| Compound | Space group | Theory | Energy separation ΔE to the next valence band [eV] |
|---|---|---|---|
| Na2Y2HfS6 | C2/m | r2SCAN | 0.00 |
| C10H14Cl2F5N3Ti | #15 | r2SCAN+rVV10 | 0.55 |
| Sr6TeSe3S2 | #12 | r2SCAN+rVV10 | 0.09 |
| (H3O)2SiF6·2H2O | P21/c | r2SCAN+rVV10 | 0.00 |
| C38H32Cl4Si2 | P-1 | r2SCAN+rVV10 | 0.11 |
| Cs2KCa2Br7 | #139 | r2SCAN+rVV10 | 0.00 |
| PbBiF5 | #1 | r2SCAN | 0.70 |
| Ca3Ga2O6 | #139 | r2SCAN | 0.17 |
| La4Te3S4 | #12 | r2SCAN+rVV10 | 0.14 |
| MgHgBr2 | R-3m | r2SCAN+rVV10 | 2.85 |
| C10H12CdN2O8S2 | #14 | r2SCAN+rVV10 | 0.00 |
| Rb3AuCl2 | I4/mmm | r2SCAN+rVV10 | 1.05 |